{"formula": "K₂InH₅", "sg": "P4/mmm", "xc": "HISS", "volume [Å³ per atom]": 18}